At the hybrid DFT (HSE06) level, ordered Cd0.5Hg0.5Te [#31] shows a mixing enthalpy with respect to P42/mnm CdTe and P42/mnm HgTe of -0.390 meV per atom.